P21/c ZrO₂ with 12.5% of the cations replaced by Sc and 6.25% by Mo, cell and ions relaxed to zero stress, single Zr₂₆Sc₄Mo₂O₆₄ SQS cell by DFT-HSE06 (remark: not checked against measurements) => orientationally averaged ε∞ 4.63
diffusion of the pair of substitutional S and a vacancy on Co sites along the Σ5 (310)[001] symmetric tilt grain boundary in fluorite CoSi2 by RPBE (remark: not checked against measurements; the defect's lowest form includes an antisite, and might come apart; a path might leave an antisite behind; a lower path may exist) => Em along [13̄0] 3.81 eV
chlorinated (0001) surface of α-Al₂O₃ carrying 5.1 terminal (singly bonded) Cl and 5.1 bridging OH per nm², C atom (in C4H10AlO; bonded to 3 H and C; 1.4 Å above the adsorbate-free surface's top heavy atom) of the adsorbed product of the step O-H* + AlMe2(OiPr) → O-AlMe(OiPr)* + CH4, adsorbed at a surface density of 0.73 × 10¹⁴ per cm² by HSE06 ΔSCF on r2SCAN+rVV10 geometries (remark: its lab check passed, but had no case like this; the product may have lower forms) => binding energy Eb of the carbon 1s level with respect to the vacuum level of the surface without adsorbates (calibrated to one measured line) 290.84 eV
monoclinic Ga₂O₃, carbon on the oxygen site adjacent to tin on the gallium site (C(O)–Sn(Ga)), charge 0, spin 1/2, on the Ga site with 6 O at a mean 2.00 Å and the O site with 3 Ga at a mean 1.87 Å, about Cs symmetry, nucleus: Ga with 3 O at 1.86 to 1.89 Å and 1 C at 1.87 Å, 1.87 Å from the atom with the most spin, mean of 2 alike by PBEsol on HSE06 geometries (remark: this charge is never the stable one; the isotropic part lacks core polarization) => isotropic hyperfine parameter a(⁶⁹Ga) -154 MHz, axial hyperfine coupling constant b of ⁶⁹Ga (with A∥ = a + 2b) 5.56 MHz
amorphous InGaZnO4 with 6.9 OH per nm², band of the bend of OH bonded to Ga and Ti (the higher in wavenumber of 2 such; one mode per cell) at the reacting site after the step O-H* + TiCl4 → O-TiCl3* + HCl, 1.2 nm² cell by rev-vdW-DF2 (remark: not checked against measurements; one small patch, and a learned potential made the glass; the product may have lower forms) => IR intensity per cell from the dynamic dipole normal to the surface 22 km/mol
amorphous In-Ga-Zn oxide (In:Ga:Zn = 5:1:6), 90 O atoms, defect-free, quenched sample 7 by DFT-r2SCAN (remark: not checked against measurements; a learned potential made the glass) => average initial-state O 1s binding energy shift of the 17 atoms bonded to 3 In and 1 Zn, relative to the average over all O atoms -0.01 eV, average initial-state O 1s binding energy shift of the 3 atoms coordinated by 1 In, 1 Ga and 1 Zn relative to the overall O average -0.27 eV, average initial-state O 1s binding energy shift of the 3 atoms coordinated by 1 In, 1 Ga and 2 Zn relative to the overall O average 0.23 eV, average initial-state O 1s binding energy shift of the 16 atoms bonded to 1 In and 3 Zn, relative to the average over all O atoms 0.04 eV
interstitial H near the interface of SiO2 on Si0.75Ge0.25(001) strained to Si, 0.6 Å into the amorphous SiO2 from interface 1, bonded to 1 Si at charge +1, bonded to 1 Si at charge -1, Fermi level at the VBM of Si0.75Ge0.25, against H2 molecules by DFT-HSE06 (remark: one site in one model; includes a wider rearrangement of the stack; its rebonding leaves an atom further out short of a bond; not checked against measurements) => formation energy of the defect with charge q = 0 0.32 eV, formation energy of the defect with charge q = -1 1.28 eV
MgAl2O4 spinel in Fd-3m, Zr on Mg's site by DFT-HSE06 => nearest-neighbor Zr-O distance (charge state +2) 1.94 Å, off-center distance of the Zr dopant, charge state +2 0.00 Å, nearest-neighbor Zr-O distance (charge state +1) 2.02 Å, off-center distance of the Zr dopant, charge state +1 0.04 Å, nearest-neighbor Zr-O distance (charge state 0) 2.05 Å, off-center distance of the Zr dopant, charge state 0 0.16 Å
diffusion of the interstitial F along the (112)[1-10] symmetric tilt grain boundary in C11b MoSi2 by DFT-r2SCAN (remark: not checked against measurements; some host atoms leave their sites in the lowest form; not relaxed in its magnetic state) => point-defect segregation energy from bulk MoSi₂ (negative if exothermic) -3.07 eV
bimolecular gas-phase exchange Ga(C₂H₅)₃ + SiCl(CH₃)₃ → Ga(C₂H₅)₂Cl + Si(CH₂CH₃)(CH₃)₃ by PW6B95-D3(BJ)//ωB97X-D3(BJ) (remark: not checked against measurements) => molar reaction enthalpy ΔrH at T = 298 K -46.1 kJ mol⁻¹
NH₂ on fluorinated bixbyite In₂O₃(111) (3.4 bridging F/nm²), non-dissociative adsorption, θ = 0.56 nm⁻² by r2SCAN+rVV10 => deformation energy of the substrate 0.13 eV, adsorbate deformation energy 0.05 eV, interaction term of the adsorption energy, with adsorbate and surface in their deformed geometries -1.33 eV, nonlocal dispersion component of E_ads -0.13 eV, ΔZPVE upon adsorption 0.12 eV
OH⁻ attack on a SiF₃-Ge(SiH₃)₃ cluster representing SiGe with Si–Ge bond rupture in aqueous medium, 3 added explicit waters, c(etchant) = 1 mol/L, along the associative path by ωB97M-V/C-PCM//B3LYP-D4 (remark: this method missed its lab check; no saddle was found, so a constrained structure stands in for it) => activation free energy ΔG‡ from the isolated reactants to TS1 at 25 °C (H transfer with formation of the Si-O bond) 38.6 kJ mol⁻¹
free-standing HfO₂ slab (parent phase: monoclinic P21/c, orientation: (111), cation layers: 6), adsorbate-free, 2 Gd substituted for Hf and 1 O removed per 49 Å² cell, Gd one cation layer below the outermost by one-shot HSE06 on r2SCAN+rVV10 orbitals and geometries (remark: the same calculation in r2SCAN+rVV10 missed its lab check) => segregation energy relative to the film center (negative if favorable) -0.619 eV per Gd
zinc-blende GaSb in F-43m, vanadium (V, which isn't a vacancy) on Ga's site by DD-RSH-CAM (remark: an unsure finite-size correction; unreliable, as a larger cell changes the relaxation energy greatly; this method missed its lab check on levels) => lattice relaxation energy for electron capture by the 0 charge state 0.17 eV, mean phonon energy ħω for electron capture at q = 0 14 meV
a-Ga-Zn-O (cation ratio Ga:Zn = 1:1), O atom (bonded to 2 Ga and 1 Zn; 2.45 Å from the defect) at interstitial H (charge -1; as a hydroxyl; nearest metals Zn at 2.4 Å, Ga at 2.4 Å, Zn at 2.4 Å, Zn at 2.6 Å and Ga at 3.2 Å) by DFT-r2SCAN (remark: not checked against measurements; a learned potential made the glass; metals trap two of the electrons; includes a lasting rearrangement of the glass; without the cell's charged background, about 0.2 eV higher per unit of positive charge; with the core hole its sign may differ) => initial-state O 1s binding energy relative to the average for oxygen in the defect-free film -0.25 eV, initial-state chemical shift of the O 1s XPS binding energy from the same atom's defect-free value -0.36 eV
P diffusing along a symmetric Σ5 (310)[001] tilt boundary in BCC molybdenum by DFT-r2SCAN (remark: this method missed its lab check) => migration energy of the P interstitial or interstitialcy along [001] 1.83 eV, migration energy of the P interstitial or interstitialcy along [13̄0] 1.83 eV
wurtzite AlN in P63mc, B on Al's site next to Y on Al's site, charge -1, Cs symmetry, local vibrational mode: the highest of 3, mainly a stretch of N-B by RPBE at r2SCAN's lattice => harmonic vibrational frequency 979 cm⁻¹
amorphous In-Ga-Zn oxide (In:Ga:Zn = 1:3:2), O atom (bonded to 1 In, 1 Ga and 1 Zn; 3.10 Å from the defect) at interstitial H (charge -1; as H on metal; nearest metals Zn at 1.8 Å, In at 2.0 Å, Zn at 2.6 Å, Ga at 2.8 Å and Ga at 2.9 Å) by DFT-r2SCAN (remark: such values missed their lab check; a learned potential made the glass; usually not the lowest form at this charge) => ¹⁷O NMR quadrupolar coupling parameter C_Q 4.60 MHz, η (EFG) 0.79
wurtzite-structure GaN containing 16.7 at.% beryllium and 16.7 at.% hafnium relative to total cations, cell and ions relaxed to zero stress, single Ga₃₂Be₈Hf₈N₄₈ SQS cell by DFT-HSE06 (remark: not checked against measurements) => unit-cell edge length a 3.210 Å, c-axis lattice constant 5.074 Å
[Pt(NH₂OH)₂(H₂O)₂]2+ (solvent: water), square planar, singlet, ligand bound by 2 amine N, protonated at O on N ×2; ligand, in any protonation state: hydroxylamine by ωB97M-V/SMD//B3LYP-D4 with no outer waters => energy of the highest occupied molecular orbital -10.128 eV, orbital energy of the possibly diffuse LUMO 0.492 eV, solvation free energy (continuum model) -915.7 kJ mol⁻¹, dipole moment (origin at the center of mass) 5.62 D
amorphous oxide with a metal composition of In:Ga:Zn = 1:2:1, O atom (bonded to 2 Ga and 2 Zn at 1.89 to 2.04 Å), quenched sample no. 5, free of defects by r2SCAN with semicore states (remark: such values missed their lab check; a learned potential made the glass) => ¹⁷O NMR quadrupolar coupling parameter C_Q -1.89 MHz
Si-H oxidation of SiH₃-H by H₂SO₅(aq), 3 extra explicit H2O, preassociated etchant at 1 mol/L, concerted oxidation by LC-ωPBE-D3(BJ)/SMD//B3LYP-D4 (remark: this method missed its lab check; B3LYP-D4 and ωB97M-V disagree, so the saddle may be misplaced) => Gibbs free energy barrier at 25 °C (largest rise from the reactants or any preceding minimum) 174.5 kJ mol⁻¹, base-10 logarithm of the per-bond Eyring rate in s⁻¹ at 25 °C and a pre-associated etchant concentration of 1 mol L⁻¹ -17.8
amorphous oxide with a metal composition of In:Ga:Zn = 1:4:1, O atom (bonded to 3 Ga at 1.83 to 2.11 Å), quenched sample no. 6, free of defects by r2SCAN with semicore states (remark: such values missed their lab check; a learned potential made the glass) => ¹⁷O NMR quadrupolar coupling parameter C_Q 4.04 MHz
Ag(111) + 10.4 S/nm² (adsorbed on the bare surface), reaction H2S(g) → S(surface) + H2(g), 0.86 nm² supercell by RPBE//r2SCAN+rVV10 (remark: r2SCAN+rVV10 missed its lab check; a rebuilt layer, which a real surface needn't reach) => average reaction energy from zero to this coverage 0.08 eV